First-principles data

r2SCAN gives FeSi-type PtAl a magnetic moment of 0.00 μB per atom.

r2SCAN gives the point defect O_i in Mo3Zn3N (space group Fd-3m) an O binding energy (one added atom) of 0.54 eV, a relaxation volume of one O interstitial of 9.4 Å³ and an O-induced change in net cell magnetic moment (one atom added) of 0.00 μB.

r2SCAN+U predicts that La8Cu7CrO24 (space group Pm-3m) (element: Cr) has an electric field gradient V_zz at the Cr site of -8.14 10²¹ V/m², a Cr quadrupolar asymmetry parameter η_Q of 0.00, a quadrupole coupling of ⁵³Cr of 29.51 MHz and a quadrupole resonance frequency of ⁵³Cr of 14.76 MHz.

DD-RSH-CAM with spin-orbit coupling predicts that MgZn4O5 (space group Cmc21) has a calculated difference between the lowest direct and fundamental band gaps (E_dir − E_g) in DD-RSH-CAM of 0.00 eV.

vdW-DF-cx predicts that 2H-tungsten diselenide (space group P6_3/mmc) has a magnetic moment of 0.00 μB per atom.

r2SCAN predicts that a (013)-oriented surface of BaLa2MgO5 (space group Immm) has a surface formation energy of 0.82 J/m2.

r2SCAN+rVV10 gives Ag6ScF12 (space group R-3) (remark: the magnetic order is undecided) a maximum local magnetic moment of 0.32 μB, a μ_0M of 0.13 T and an energy of the lowest non-ferromagnetic order relative to the ferromagnetic state of 4 meV per magnetic atom.

G0W0 from r2SCAN (with r2SCAN's spin-orbit coupling added) gives CaPbTi2O6 (space group Amm2) a minimum vertical band gap from one-shot GW with spin-orbit coupling of 4.29 eV and a lowest direct bandgap relative to the fundamental bandgap (one-shot GW with spin-orbit interaction) of 0.01 eV.

HSE06 gives Ba16HfZr3Ti12O48 (space group I4mm) a V/N of 13.2 Å³ per atom.

HSE06 predicts that CrSi15(CN2)8N16 (space group P1) has a calculated energy band gap of 3.22 eV.

r2SCAN+rVV10 predicts that Ag2In2SeS3 (space group C2) has a calculated E_g^dir of 0.69 eV.

HSE06 gives CuTi6N4 (space group R-3m) a calculated energy band gap of 0.00 eV.

HSE06 gives Nd3WO6(BO3) (space group P6_3) (remark: 4f levels left out) a calculated energy band gap of 4.96 eV.

r2SCAN gives MnPt4Zn3 (space group P4/mmm) (elements: metals) a lowest antisite pair formation energy of -0.03 eV.

r2SCAN predicts that SmMn6Ge6 (space group P6/mmm) has a bulk elastic modulus of 128 GPa.

r2SCAN+rVV10 predicts that a (001)-oriented surface of Bi3GeS6 (space group Cmc2_1) has a surface formation energy of 0.26 J/m2.

PET-MAD predicts that ScTi4N5 (space group Immm) (temperature: 1600) has a maximum minus minimum axial CTE (300–1600 K, uMLIP MD) of 0.6 ×10⁻⁶ K⁻¹.

HSE06 gives AgScSe2 (space group P-3m1) a N_v*K* for holes (HSE06) of 1.0, a minimum effective mass of holes over all directions at the HSE06 level of 0.26 m0, a maximum effective mass of holes over all directions with the HSE06 hybrid functional of 0.68 m0, a HSE06 minimum direct VB1–VB2 splitting near the VBM of 0.27 eV, an assured valence-band Fermi surface complexity factor N_v*K* from HSE06 of 1.0 and an assured hole density-of-states effective mass (HSE06) of 0.33 m0.

r2SCAN predicts that the (331) surface of Zr3Cu2Zn (space group Fd-3m) has a surface formation energy of 1.83 J/m2.

the study of doping limits (r2SCAN+rVV10, against HSE06's band edges) predicts that AgCd2AlTe4 (space group I-42m) has an upper limit of the Fermi level under n-type doping, measured down from the CBM of 0.66 eV and a p-type doping limit relative to the valence band maximum of 0.37 eV.

r2SCAN predicts that ordered Hf0.0625Ti0.9375N (space group Im-3m) has a formation energy of -1.93 eV atom⁻¹.

r2SCAN+U gives SrCaCrNbO6 (space group Pc) a magnetic moment of 0.00 μB per atom.

r2SCAN+rVV10 gives Hg7Cd16IrSe16S8 (space group P1) a G-modulus of 14 GPa and a modulus of elasticity of 39 GPa.

r2SCAN predicts that Ta5Rh (space group Cmmm) has a V/N of 17.5 Å³ per atom.

r2SCAN+U predicts that ordered W0.5Mo0.5O2 (space group Cmmm) has a decomposition energy per O2 released of 6.28 eV per molecule and a mass loss as O2 in the first decomposition step of 11.6 %.

r2SCAN predicts that interstitial H in Ni2Pd (space group I4/mmm) has a H binding energy (one added atom) of -0.13 eV and a relaxation volume of one H interstitial of 2.2 Å³.

a search for hops corrected in HSE06 (with a learned potential, which alone relaxed some or all structures) predicts that Ca2TaMoO6 (space group P2_1/c) (ion: Cu, by: interstitial, directions: 1) has a copper interstitial migration energy along the most favorable pathway (HSE06) of 0.581 eV.

HSE06 predicts that Ca5Zr3F22 (space group P2_12_12) has a calculated E_g^dir of 7.78 eV and a calculated fundamental gap including spin–orbit effects of 7.78 eV.

r2SCAN predicts that the (001) surface of CoGeTe (space group Pbca) (no spin) has an ionisation energy of 5.10 eV.

r2SCAN predicts that a (11-21)-oriented surface of SrCu3Si2 (space group P6/mmm) has a surface formation energy of 0.74 J/m2.

HSE06 gives Cs2GeSe3 (space group C2/m) a calculated energy band gap of 2.67 eV.

r2SCAN+rVV10 gives carbonyl diazide (space group Pnma) a formation energy of 0.31 eV atom⁻¹.